Simulation summary

We ran PBEsol on Rh3Ru4 (No. 176) (remark: without LO-TO splitting) and found that its top zone-centre optical mode is 254 cm^-1.